Computed values

[scalar-relativistic LDA] isolated neutral Ti–Rb diatomic system, lowest-energy state found, with respect to the isolated atoms (remark: not checked against measurements): interaction energy (1.2 Å apart) = 56.38 eV, interaction energy (1.3 Å apart) = 37.83 eV, interaction energy (1.4 Å apart) = 25.23 eV, interaction energy (1.5 Å apart) = 16.70 eV, interaction energy (1.6 Å apart) = 10.92 eV, interaction energy (1.8 Å apart) = 4.371 eV
[r2SCAN-D4//ωB97X-D3(BJ)] CI⁻ formation by electron attachment to gas-phase CClI with loss of a neutral chlorine atom (remark: not checked against measurements): thermochemical threshold energy at 0 K = 1.57 eV
[r2SCAN] gallium nitride (GaN), Ge_Ga–H_i, N↑ − N↓ equivalent to 1 μB at q = +1 and 0 μB at q = 0, higher-lying local minimum at q = 0 (remark: one charge is never the lowest (negative U); the pair isn't bound at some charges; this method missed its lab check): transition level above valence band (+1/0) = 1.92 eV, transition level below conduction band (+1/0) = 0.45 eV
[PBEsol on r2SCAN geometries] La atom dissolved interstitially in amorphous SiO2, in charge state +3, EF = (E_VBM + E_CBM)/2, averaged over the most favourable site per cell (remark: not checked against measurements; a learned potential made the glass): solution energy (against bulk La) = 0.14 eV, solution energy (against a free La atom) = -4.61 eV
[optB88-vdW//rev-vdW-DF2] *SiBr2Cl → *SiBr2 + *Cl on Mo3Si(110) (Si-terminated) (remark: the same calculation in rev-vdW-DF2 missed its lab check): activation barrier from the adsorbed reactant = 0.42 eV
[HSE06] N_O in amorphous In-Ga oxide (In:Ga = 3:1), avg. of 4 sites, 3 In + 1 Ga around the substituted O position (remark: a learned potential made the glass; not checked against measurements, and a related check on crystals missed): reaction energy of filling the O vacancy (negative if favourable) (from ½N2, charge +2 when empty and -1 when filled, Fermi level at the conduction band minimum) = 0.90 eV
[r2SCAN] w-Al0.75Sc0.25N:Y with Y at 16.7% of cation sites, (0001) film, -1% epitaxial strain, one Al28Sc12Y8N48 SQS supercell (remark: not checked against measurements): static permittivity perpendicular to c (at fixed strain) = 10.25, static permittivity along c (at fixed strain) = 13.73
[harmonic transition-state theory on RPBE//rev-vdW-DF2] B–Cl bond scission of BCl* to B* + Cl* over Ir(111): log10 of the forward rate constant in s⁻¹ (200 °C) = -3.6, log10 of the forward rate constant in s⁻¹ (300 °C) = -0.8, log10 of the forward rate constant in s⁻¹ (400 °C) = 1.1, log10 of the backward rate constant in s⁻¹ (300 °C, per site at unit coverages) = 8.3
[transition-state theory with Eckart tunneling on r2SCAN-D4//ωB97X-D3(BJ)] gas-phase abstraction Ir(MeCp)(chd) + H → Ir(cyclo[C(CH2)CHCHCHCH])(chd) + H2, chd: 1,3-cyclohexadiene (remark: not checked against measurements): log10 of the rate constant in cm³ molecule⁻¹ s⁻¹ (100 °C, high-pressure limit) = -11.1, log10 of the rate constant in cm³ molecule⁻¹ s⁻¹ (200 °C, high-pressure limit) = -11.1, log10 of the rate constant in cm³ molecule⁻¹ s⁻¹ (300 °C, high-pressure limit) = -11.0, log10 of the rate constant in cm³ molecule⁻¹ s⁻¹ (400 °C, high-pressure limit) = -10.9
[HSE06 on r2SCAN geometries] amorphous mixed oxide of indium, gallium and zinc in the atomic proportions 1:4:1, Zn atom (neighbours O at 1.95, 2.01, 2.05 and 2.26 Å; nearest metal Ga at 2.81 Å; 1.78 Å from the defect) at an O vacancy (charge +1; the missing O was bonded to 2 Ga and 1 Zn; nearest metals Zn at 1.8 Å, Ga at 1.8 Å, Ga at 2.3 Å, Zn at 3.5 Å and In at 3.6 Å) (remark: a learned potential made the glass; this form is never the stable one in HSE06): net s spin on the atom (in its PAW sphere) = 0.037 electrons, net p spin on the atom (in its PAW sphere) = 0.045 electrons, net d spin on the atom (in its PAW sphere) = 0.015 electrons
[r2SCAN] a-In-Zn-O (cation ratio In:Zn = 2:1), O atom (bonded to 3 In and 1 Zn; 2.73 Å from the defect) at an O vacancy holding one H (charge -1; as H on metal; the missing O was bonded to 3 In and 1 Zn; nearest metals Zn at 1.8 Å, In at 1.8 Å, In at 2.2 Å, Zn at 2.9 Å and In at 3.2 Å) (remark: such values missed their lab check; a learned potential made the glass; it may ionize in a larger cell; metals trap two of the electrons, and in HSE06 such forms are almost never as stable as charge +1): quadrupole coupling C_Q of ¹⁷O = -2.24 MHz, field-gradient asymmetry η = 0.32
[rev-vdW-DF2//r2SCAN+rVV10] bare C54 TiSi2(001) surface, reaction HfCl4 → HfCl3* + Cl* at a full inhibitor layer of trimethoxy(propyl)silane (bound by Si(nPr)(OMe)3 → SiC5H13O2* + CH3O*; 1.3 per nm²), 1.57 nm² supercell (remark: not checked against measurements; the inhibitors move aside, over an unknown barrier; the slab has a lower form): reaction energy (from the separated reactants to the adsorbed products) = -2.79 eV
[harmonic transition-state theory on RPBE//rev-vdW-DF2] reaction Cu(acac)2* → Cu(acac)* + acac* on Al-terminated θ-CuAl2(001) precovered with 5.5 C2H5 per nm², 1.83 nm² cell, acac: acetylacetonate (remark: the surface itself rearranges; the layer rearranges into a higher form than its reference, and a lower one may exist; getting through the layer probably has a higher barrier; may be too fast, as any rise to the separated fragments isn't counted): log10 of the reaction probability per collision from the gas (300 °C, if the layer doesn't block it) = -38.9
[scalar-relativistic r2SCAN] isolated neutral Tc–La diatomic system, different orbitals for different spins, lowest state found: net number of unpaired spins (1 Å apart) = 0.00, net number of unpaired spins (1.1 Å apart) = 0.00, net number of unpaired spins (1.2 Å apart) = 0.00, net number of unpaired spins (1.3 Å apart) = 0.00, net number of unpaired spins (1.4 Å apart) = 0.00, net number of unpaired spins (1.5 Å apart) = 0.00
[rev-vdW-DF2] hydroxylated α-quartz SiO2(0001) (9.7 geminal silanols/nm²), ordered monolayer of the aminosilane C6H17NSi (O-H* + R-SiMe2(NMe2) → O-SiMe2R* + HNMe2, R = ethyl) (remark: this kind of calculation missed its lab check): packing density with the lowest energy per molecule (out of 1.95, 2.44 and 3.25) = 1.95 molecules/nm²
[PBEsol on HSE06 geometries] Hf0.5Zr0.5O2 on Si(001) with an interfacial SiO2 layer, Si dangling bond (backed by two Si and one O) (charge 0; spin moment 1 μB; 0.6 Å into the Si from the Si/SiO2 interface at the channel's upper face; nearest its centre are Si at 0.0 Å, O at 1.7 Å and Si at 2.3 Å) in a stack (remark: atoms' shifts narrowly missed their lab check; one small model of the interface): initial-state Si 2p binding-energy shift caused by the defect (mean over 3 atoms 3.6 Å from the defect's centre) = 0.03 eV, initial-state Si 2p binding-energy shift caused by the defect (one atom 3.7 Å from the defect's centre) = -0.01 eV, initial-state Si 2p binding-energy shift caused by the defect (one atom 3.8 Å from the defect's centre) = -0.02 eV, initial-state O 1s binding-energy shift caused by the defect (one atom 3.8 Å from the defect's centre) = 0.00 eV, initial-state Si 2p binding-energy shift caused by the defect (mean over 2 atoms 3.9 Å from the defect's centre) = 0.01 eV, initial-state O 1s binding-energy shift caused by the defect (one atom 4.0 Å from the defect's centre) = 0.00 eV
[r2SCAN] anatase titanium dioxide, vacancy-assisted diffusion of substitutional W on Ti sites, path: the lowest for long-range travel along one line, charge -2 (remark: not checked against measurements): migration barrier = 2.73 eV, migration volume (positive if pressure raises the barrier) = 2.0 Å³, slope of the migration barrier with tensile biaxial strain in the (001) plane = 234 meV/%, slope of the migration barrier with tensile strain under uniaxial stress along [100] (minimum over orientations) = 69 meV/%, slope of the migration barrier with tensile strain under uniaxial stress along [100] (maximum over orientations) = 120 meV/%
[r2SCAN+rVV10] PSG with a 1:8 P:Si atomic ratio (modeled as Si32P4O74), one NO molecule (remark: not checked against measurements; the glass is a bond-switching model; the search can miss sites where the gas takes an electron or reacts): barrier to permeation (highest point of the easiest path through the glass, relative to the free gas, median over 5 cells) = 0.54 eV, barrier to permeation with zero-point energy (highest point of the easiest path through the glass, relative to the free gas, median over 5 cells) = 0.58 eV, barrier to diffusion (highest point of the easiest path through the glass, relative to the lowest site, median over 5 cells) = 0.88 eV, barrier to diffusion with zero-point energy (highest point of the easiest path through the glass, relative to the lowest site, median over 5 cells) = 0.90 eV
[scalar-relativistic CCSD(T)] isolated neutral As–Os diatomic system, lowest-energy electronic solution found, head-on encounter, energy as ECM (remark: not checked against measurements): distance of closest approach (at 1000 eV) = 0.673 Å
[HSE06] O-site vacancy in 1:5 In:Ga amorphous oxide (cation atomic ratio), 180-atom model no. 6 (remark: a learned potential made the glass; not checked against measurements; corrected for the glass's own relaxation): long-range migration barrier from the deepest site (charge +2) = 1.94 eV
[ωB97M-V//ωB97X-D3(BJ)] the gas-phase dissociative ionization e⁻ + WOCl4(C2H4) → WOCl4⁺ + C2H4 + 2 e⁻ (remark: not checked against measurements): thermochemical threshold energy at 0 K = 10.67 eV
[rev-vdW-DF2//r2SCAN+rVV10] clean W(110) surface, reaction HfCl4 → HfCl3* + Cl* at a full inhibitor layer of trimethoxy(propyl)silane (bound by Si(nPr)(OMe)3 → SiC5H13O2* + CH2O* + ½ H2; 2.0 per nm²), 1.48 nm² supercell (remark: not checked against measurements; a lower path may exist; the inhibitors move aside, over an unknown barrier; the top may be a constrained point on the way into the layer): transition-state energy (relative to the separated reactants) = -0.33 eV, shift of the transition-state energy by the inhibitor (inhibited less uninhibited surface, each at its best site) = 2.28 eV
[ωB97M-V with measured sublimation enthalpies and rev-vdW-DF2's formation energy of the solid] the reaction Ta((CH3)3CN)(N(CH3)2)3(g) + 3 AlH3(N(CH3)3)(g) → Al3Ta(s) + (CH3)3CNH2(g) + 3 N(CH3)3(g) + 3 CH3NCH2(g) + 5 H2(g) (remark: this method missed its lab check): reaction enthalpy at 298 K = 2.78 eV
[r2SCAN+rVV10] pristine (0001) facet of β-phase Si3N4, etch step CH2F2(g) → CH2F (on 1 N) + F (on 1 Si) (CH2F2 breaking its C-F bond), 1.50 nm² surface cell (remark: the surface is metastable, as it has a lower form): zero-point correction to the activation barrier (from the adsorbed state) = -0.10 eV, zero-point correction to the transition-state energy (relative to the separated reactants) = -0.06 eV, zero-point correction to the adsorption energy before reaction = 0.04 eV, zero-point correction to the reaction energy (from the separated reactants to the product) = 0.05 eV